Computed values

| compound | system | theory | remark | result |
|---|---|---|---|---|
| decomposition of surface-bound CHCHCHCHCC to surface-bound CCHCHCHCC and hydrogen adatom on Mo(111) | - | rev-vdW-DF2 | this method missed its lab check | activation barrier from the adsorbed reactant 0.14 eV |
| Pt(CH3C(O)CHC(CH2)O) adsorbed on Si-terminated PtSi(011) (axes b < a < c) | - | rev-vdW-DF2 | - | shortest bond from adsorbate Pt to surface Si 2.26 Å; shortest bond from adsorbate Pt to surface Pt 2.79 Å; shortest bond from adsorbate C to surface Si 1.95 Å; shortest bond from adsorbate O to surface Si 1.68 Å; longest C-C bond length within the adsorbate 1.49 Å; Pt-O bond length within the adsorbate 2.26 Å |
| gaseous CoCp(CO)⁺ | quartet, cation of: carbonyl(cyclopentadienyl)cobalt | ωB97X-D3(BJ) | a ground state's spin is unsure | zero-point energy 2.516 eV |
| aqueous Ga–As oxidation reaction between H<sub>2</sub>O<sub>2</sub> and the GaCl<sub>2</sub>(H<sub>2</sub>O)–AsH<sub>2</sub> molecular cluster model of GaAs | pathway other than the lowest located, oxidation via two or more elementary steps, 3 additional waters treated explicitly, 1 molar etchant | PBE0-D3(BJ)/SMD//B3LYP-D4 | this method missed its lab check; the metal has fewer neighbors than in many solids, so may react far more easily than its film; the metal may hold too few waters; ωB97M-V's barriers on metals are below measured ones | Gibbs energy barrier at 25 °C (largest rise from the reactants or any minimum reached first) 78.1 kJ/mol |
| vacancy on the O sublattice at the 180° ferroelectric domain wall on (010) in polar orthorhombic (Pca2₁) HfO<sub>2</sub> | with the tetragonal pattern kept and the polar layers in register, at -1% biaxial strain across the polar axis, charge +2, defect at (0.25, 0.75, 0.25) of the non-polar parent's cell, 3-fold O site, one defect per 53 Å² of wall | PBEsol on r2SCAN+rVV10 geometries | not checked against measurements; uncorrected for its images' field, which can attract the wall | size of its energy difference between the two domains 0.021 eV |
| reaction 3 MoO2Br2(g) + 10 SiCl4(g) + 20 H2(g) → Mo3Si(s) + 3 SiBr2(g) + 6 SiO(g) + 40 HCl(g) | - | RPBE//rev-vdW-DF2 | this method missed its lab check, putting depositions too far uphill | electronic reaction energy 36.62 eV; reaction free energy with each gas at 1 bar (200 °C) 23.58 eV; reaction free energy with each gas at 1 bar (300 °C) 20.91 eV; reaction free energy with each gas at 1 bar (400 °C) 18.28 eV |
| gaseous V(O)H3⁺ | doublet, rearranged, cation of: trihydridooxovanadium | ωB97X-D3(BJ) | lacks the spin-orbit correction | zero-point energy 0.732 eV; lowest harmonic wavenumber 159 cm-1; highest harmonic wavenumber 3969 cm-1 |
| wet-etch step in which aqueous F⁻ breaks the Si-O bond of the SiO<sub>2</sub> cluster model Si(OH)<sub>3</sub>-OSiH<sub>3</sub> | 1 M etchant, 4 more waters treated explicitly, associative channel | PBE0-D3(BJ)/SMD//B3LYP-D4 | this method missed its lab check | Gibbs energy barrier at 25 °C (largest rise from the reactants or any minimum reached first) 56.5 kJ/mol; log10 of the Eyring rate per bond in s⁻¹ (25 °C, 1 mol/L of etchant) 2.9 |
| gas-phase dissociation TiCpBr2⁺ → TiBr2 + Cp⁺ | - | ωB97M-V//ωB97X-D3(BJ) | not checked against measurements | dissociation energy at 0 K 4.38 eV |
| anatase TiO<sub>2</sub>:Ta,N (2 Ta replacing Ti, 2 N replacing O, 8-formula-unit cell) | stress-free P2221 structure, lowest-energy arrangement identified, parent anatase axes, a ≤ b | r2SCAN+rVV10 | not checked against measurements | lattice constant a 3.816 Å; lattice constant b 3.816 Å; lattice constant c 9.688 Å; volume per formula unit 35.28 Å³; largest deviation of a cell angle from 90° 0.1 degrees |
| bare Ru(0001) | reaction Ru(dmbd)(CO)3 → Ru(dmbd)(CO)2* + CO* (Ru(dmbd)(CO)3 = tricarbonyl(2,3-dimethylbutadiene)ruthenium) at a full inhibitor layer of butanal (bound by butanal → C4H7O* + ½ H2; 3.8 per nm²), less one molecule per cell,, 1.57 nm² cell | rev-vdW-DF2//r2SCAN+rVV10 | not checked against measurements; a higher saddle may lie on the way; an unconfirmed saddle; the inhibitors move aside, over an unknown barrier | transition-state energy (relative to the separated reactants) -2.39 eV |
| amorphous Al<sub>2</sub>O<sub>3</sub> surface bearing 7.2 OH groups per nm² | reaction O-H* + SiH3Me → O-SiH2Me* + H2 (SiH3Me = methylsilane), cell footprint 1.11 nm² | optB88-vdW//r2SCAN+rVV10 | r2SCAN+rVV10 missed its lab check on barriers; a higher saddle may lie on the way; includes a surface proton's move; one patch of a glass that a learned potential made; other bonds change too; the slab has a lower form | activation barrier (from the adsorbed state) 0.86 eV |